Calculated properties

Q: What does optB88-vdW//rev-vdW-DF2 give for the reaction Ru(CH2CHCHCH2)(PhEt)* → Ru(CH2CHCHCH)(PhEt)* + H* on Ru(10-15) precovered with 5.9 NH per nm² (1.69 nm² cell, PhEt: ethylbenzene) (remark: the same calculation in rev-vdW-DF2 missed its lab check on clean surfaces' barriers; the layer rearranges into a higher form than its reference, and a lower one may exist; the search may have missed a lower arrangement of the layer; it binds differently on the clean surface)?
A: The difference in gas-referenced transition-state energy between the covered and clean surfaces (covered − clean) is 1.52 eV.

Q: What does RPBE//rev-vdW-DF2 give for the reaction Rh(acac)(CO)2* → Rh(acac)(CO)* + CO* on Rh(211) precovered with 1.7 acac per nm² (1.78 nm² cell, acac: acetylacetonate) (remark: it binds differently on the clean surface)?
A: The difference in gas-referenced transition-state energy between the covered and clean surfaces (covered − clean) is 1.97 eV.

Task: estimate the RPBE//rev-vdW-DF2 result for H loss from adsorbed Co(CH2CHCH2)(CO)3 to give Co(CH2CHCH)(CO)3* and H* on the Co/Si termination of CoSi(100) after preadsorption of 2.6 CH2CHCH2/nm² (lateral cell area: 1.56 nm²).
Answer: difference in gas-referenced transition-state energy between the covered and clean surfaces (covered − clean) 1.42 eV

Task: estimate the r²SCAN+rVV10//rev-vdW-DF2 result for AlI3* → AlI2* + I* on Br-precovered, Al-terminated Al3Ti(110) (8.6 Br/nm²) (lateral cell area: 1.4 nm²) (remark: the same calculation in rev-vdW-DF2 missed its lab check on clean surfaces' barriers; the layer has a lower arrangement that the search missed; the surface itself rearranges; counts from the reactant's rearranged layer; the top may be too high, as its layer is in a higher form than the reactant's; may include a further rebuilding of the surface; it binds differently on the clean surface).
Answer: difference in gas-referenced transition-state energy between the covered and clean surfaces (covered − clean) 3.12 eV

Task: estimate the r²SCAN+rVV10//rev-vdW-DF2 result for Ru(PF3)2* ⟶ Ru(PF3)* + PF3* on Ru/Si-terminated RuSi(110) with the CsCl structure and an Si areal density of 14.4 per nm² (lateral cell area: 0.97 nm²) (remark: the same calculation in rev-vdW-DF2 missed its lab check on clean surfaces' barriers; the barrier may be too high, as the path starts above the reactants' lowest state; the surface itself rearranges; the clean surface was searched harder than the layer; it binds differently on the clean surface; the clean surface's value is doubtful).
Answer: difference in gas-referenced transition-state energy between the covered and clean surfaces (covered − clean) -0.84 eV

Task: estimate the RPBE//rev-vdW-DF2 result for SiH2Cl2* → SiH2Cl* + Cl* on the Si-terminated CoSi2(111) surface with 0.7 iPr-DAD/nm² preadsorbed (1.49 nm² cell, iPr-dad: 1,4-diisopropyl-1,4-diazabutadiene) (remark: the clean surface was searched harder than the layer; the clean surface's cell may differ in width; it binds differently on the clean surface).
Answer: difference in gas-referenced transition-state energy between the covered and clean surfaces (covered − clean) -0.21 eV

Q: What does optB88-vdW//rev-vdW-DF2 give for the AlH(CH3)2* → Al(CH3)2* + H* step on an Al3Sc(111) slab with Al/Sc termination and 2.5 Me-amd per nm² already adsorbed (2.03 nm² cell, Me-amd: N,N'-dimethylacetamidinate) (remark: the same calculation in rev-vdW-DF2 missed its lab check on clean surfaces' barriers; the clean surface was searched harder than the layer; the clean surface's cell may differ in width)?
A: The difference in gas-referenced transition-state energy between the covered and clean surfaces (covered − clean) is -0.02 eV.

Task: estimate the rev-vdW-DF2 result for the reaction Ir(C2H4)2(acac)* → Ir(C2H4)2* + acac* on Ir(111) precovered with 23.0 B per nm² (1.61 nm² cell, acac: acetylacetonate) (remark: this method missed its lab check on clean surfaces' barriers; the layer has a lower arrangement that the search missed; the barrier may be too high, as the path starts above the reactants' lowest state; the search may have missed a lower arrangement of the layer; the saddle is mainly another motion than the bond's breaking; the clean surface's value is doubtful).
Answer: difference in gas-referenced transition-state energy between the covered and clean surfaces (covered − clean) -0.03 eV